{"compound": "otherwise clean Si(001)-(2×1) with one subsurface Ge atom directly below the reaction site", "system": "reaction H* + H* → H2(g) (recombinative desorption) at neighbouring atoms of two dimers in one row (Si-H and Si-H), 2.36 nm² cell", "method": "transition-state theory on RPBE//r2SCAN+rVV10", "remark": "r2SCAN+rVV10 missed its lab check on barriers; a bare dimer is flat rather than buckled in some state", "common logarithm of the reaction rate constant over the barrier (s⁻¹) at T = 400 °C": -0.9, "common logarithm of the reaction rate constant over the barrier (s⁻¹) at T = 600 °C": 2.6, "common logarithm of the reaction rate constant over the barrier (s⁻¹) at T = 800 °C": 4.8, "common logarithm of the reaction rate constant over the barrier (s⁻¹) at T = 1000 °C": 6.3}